V substituting for Si (next to 1 C) in Si5CGe4 [I-4] (1 in 15) was studied in RS-DDH, where its theoretical maximum gap around the Fermi energy equals 0.769 eV, its theoretical electronic gap between occupied and empty levels equals 0.769 eV, its net spin magnetization integrated over the cell equals 1 Bohr magnetons and its largest local magnetic moment (spin contribution) equals 1.125 Bohr magnetons.